Calculated properties

At the rev-vdW-DF2 level, the reaction CH3CH(CH3)OH* → CH3CH(CH3)O* + H* on Rh(111) precovered with 1.9 acac per nm² (1.57 nm² cell, acac: acetylacetonate) (remark: this method missed its lab check on clean surfaces' barriers; the barrier may be too high, as the path starts above the reactants' lowest state) shows an intrinsic activation energy of the surface step, from the adsorbed reactant of 1.12 eV.